DFT results

With SevenNet-0 (machine-learned potential), we obtain for Ti2AlN MAX phase (-2.4% biaxial strain parallel to (0001), zero out-of-plane strain) an elastic strain energy of 16.05 meV atom⁻¹ and an average in-plane stress (tensile positive) of -8.614 GPa.

With PBE+D3, we obtain for MgCdZnO3 (Cm) ([010]–[001] shear strain: +1.5%) an elastic strain energy of 0.336 meV atom⁻¹ and a stress in shear of 0.761 GPa.

With LDA, we obtain for Al2NP (R3m) (biaxial ε∥ = +1.5%, (0001) plane) an elastic strain energy of 4.290 meV atom⁻¹ and an average in-plane stress (tensile positive) of 3.079 GPa.

With MACE-MPA-0 (machine-learned potential), we obtain for spinel zinc chromite (biaxial ε∥ = +2.4%, (001) plane) (remark: not the ground state) an elastic strain energy of 8.236 meV atom⁻¹ and an average in-plane stress (tensile positive) of 5.054 GPa.

Calculations on rock-salt strontium monotelluride (Fm-3m) (under uniaxial strain of +2.4% in the [001] direction) with PBE yield an elastic strain energy of 4.333 meV atom⁻¹ and a uniaxial tensile stress (negative in compression) of 1.490 GPa.

With PBEsol, we obtain for zinc-blende Si0.5Ge0.5 (biaxial ε∥ = -0.75%, (001) plane) an elastic strain energy of 1.181 meV atom⁻¹ and an average in-plane stress (tensile positive) of -1.153 GPa.

With SevenNet-0 (machine-learned potential), we obtain for Ni2Cu5 (R-3m) (biaxial ε∥ = +2.4%, (0001) plane) an elastic strain energy of 8.577 meV atom⁻¹ and an average in-plane stress (tensile positive) of 4.778 GPa.

Calculations on In2GaAs2Sb (P-3m1) (-2.4% biaxial strain in the (0001) plane) with MACE-MPA-0 (machine-learned potential) yield an elastic strain energy of 6.013 meV atom⁻¹ and an average in-plane stress (tensile positive) of -1.714 GPa.

Calculations on Sc3InGa2N6 (Cm) (biaxial ε∥ = -1.5%, (001) plane) with MACE-MPA-0 (machine-learned potential) yield an elastic strain energy of 4.976 meV atom⁻¹ and an average in-plane stress (tensile positive) of -4.970 GPa.

Calculations on ZrTiCo2Si4 (Pm) (biaxial ε∥ = +3%, (100) plane) with CHGNet 0.3.0 (machine-learned potential) yield an elastic strain energy of 8.483 meV atom⁻¹ and an average in-plane stress (tensile positive) of 3.596 GPa.

Calculations on LiH (Fm-3m) (-2% biaxial strain in the (001) plane) with PET-OMAD-S (machine-learned potential) yield an elastic strain energy of 1.833 meV atom⁻¹ and an average in-plane stress (tensile positive) of -1.994 GPa.

Calculations on ordered Hf0.5Ti0.5N (P-6m2) ([11-20]–[1-100] shear strain: +2.25%) with MACE-MPA-0 (machine-learned potential) yield an elastic strain energy of 2.904 meV atom⁻¹ and a stress in shear of 3.893 GPa.

Calculations on ordered W0.25Mo0.75 (P2/m) (under uniaxial strain of +1.5% in the [100] direction) with PET-OMat-S (machine-learned potential) yield an elastic strain energy of 2.919 meV atom⁻¹ and a uniaxial tensile stress (negative in compression) of 3.855 GPa.

Calculations on WMo2 (P-3m1) (under uniaxial strain of +1.5% in the [0001] direction) with EAM (force field) yield an elastic strain energy of 3.529 meV atom⁻¹ and a uniaxial tensile stress (negative in compression) of 4.697 GPa.

Calculations on ScInGa2O6 (R3) (biaxial ε∥ = -1%, (0001) plane) with PET-OMAD-S (machine-learned potential) yield an elastic strain energy of 2.553 meV atom⁻¹ and an average in-plane stress (tensile positive) of -3.823 GPa.

Calculations on CdSn2O5 (Cmcm) (biaxial ε∥ = -3%, (001) plane) with PET-OMat-S (machine-learned potential) yield an elastic strain energy of 19.68 meV atom⁻¹ and an average in-plane stress (tensile positive) of -7.315 GPa.